Computed values

bare W(100), one impact of a neutral 15 eV He atom, incident along the normal, on a line that passes 0.93 Å from W at the top and 1.44 Å from W 1.5 Å below the top, slab at 0 K, at the moment of the greatest force on the projectile / PBEsol on r2SCAN geometries (remark: not checked against measurements; one trajectory, not a mean) / potential energy change ΔE_pot from the resting slab and far-off projectile: 10.18 eV
gas-phase dissociative ionization e⁻ + Al(NMe2) → Al⁺ + NMe2 + 2 e⁻ / CCSD(T)//ωB97X-D3(BJ) (remark: not checked against measurements) / thermochemical threshold Eth(0 K): 9.77 eV